DFT results

| compound | space group | system | theory | net spin within the atom's Voronoi cell [electrons] |
|---|---|---|---|---|
| Si2N2O | Cmc2_1 | Vac_O–N_O pair, charge +2, spin 1/2, about Cs symmetry, nucleus: Si with 1 O at 1.62 Å and 3 N at 1.72 to 1.73 Å, 3.22 Å from the atom with the most spin, mean of 2 alike | DD-PBE0 on HSE06 geometries | 0.000 |